First-principles data

Calculations on an In atom (neighbours O at 2.06, 2.08, 2.12, 2.22, 2.41 and 2.44 Å; nearest metal Zn at 2.99 Å; 5.47 Å from the defect) at an O vacancy holding one H (charge 0; as H on metal; the missing O was bonded to 1 In, 1 Ga and 1 Zn; nearest metals Ga at 1.3 Å, Zn at 2.2 Å, In at 2.3 Å, In at 3.1 Å and Ga at 3.5 Å) in amorphous InGaZnO4 generated with a cooling rate of 270 K/ps with HSE06 on r2SCAN geometries (remark: not checked against measurements; a learned potential made the glass; it may ionize in a larger cell; this method's Ga and In couplings were 30 to 70% too small in two measured radicals; the isotropic part lacks core polarization; this form is never the stable one in HSE06) yield a ¹¹⁵In isotropic hyperfine coupling constant of 53.7 MHz, a ¹¹⁵In hyperfine coupling tensor principal component (smallest in magnitude) of 53.1 MHz, a ¹¹⁵In hyperfine interaction along the principal axis of second-strongest coupling of 53.3 MHz and a principal ¹¹⁵In hyperfine coupling constant of greatest magnitude of 54.8 MHz.